Crystal	Space group	Functional	Remark	Bulk modulus divided by modulus of rigidity	Longitudinal speed of sound [km s⁻¹]	Speed of sound (transverse waves) [km s⁻¹]	Debye velocity [km s⁻¹]	Debye temperature θ_D [K]	Glass limit of κ_lat [W/(m·K)]
Ge11Si18P3	P1	r2SCAN meta-GGA	metallic, and in good metals electrons carry most of the heat	2.19	6.18	3.29	3.68	397	0.94